* B substituting for Si at the (101) twin boundary in MnP-type NiSi, one solute atom per 1.01 nm²: PBEsol (remark: not checked against measurements) impurity segregation energy at the most favourable site with respect to a substitutional lattice site in bulk NiSi (negative = exothermic) -0.19 eV